Computed values

r2SCAN+U run on Rb2Fe2O9As2 (Pnma) finished: hole mass (along b) = 0.98 m_e, hole mass (along a) = 17 m_e
r²SCAN run on CoSbS2 (R-3m) finished: states at the Fermi level = 0.16 per eV per atom